Q: What does r²SCAN+U+rVV10 give for monoclinic Ni2(TeO3)Cl2 (space group P21/m, no. 11)?
A: The average volume per atom is 16.1 Å^3/atom.

Q: What does r²SCAN+rVV10 give for monoclinic SbTeAt (space group C2/m, no. 12)?
A: The average volume per atom is 36.9 Å^3/atom.

Q: What does r²SCAN+rVV10 give for monoclinic Sr2AuBi2 (space group C2/m, no. 12)?
A: The average volume per atom is 31.6 Å^3/atom.

Q: What does r²SCAN give for Ba2AuGa3Al4 (space group P-4m2)?
A: The average volume per atom is 22.7 Å^3/atom.